Calculated properties

[r2SCAN+rVV10 on r2SCAN geometries] borosilicate glass (4 B : 15 Si) with a single Ga interstitial, charge q = +1, E_F − E_VBM = E_g/2, mean of the per-cell minimum-energy sites (remark: not checked against measurements; the glass is a bond-switching model): solution energy (against bulk Ga) = 0.94 eV, solution energy (against a free Ga atom) = -2.09 eV
[CCSD(T)//PBE0-D3(BJ)] the gas-phase reaction WBr6 + NH3 → WBr5(NH2) + HBr (remark: not checked against measurements): reaction enthalpy at 298 K = -7.5 kJ/mol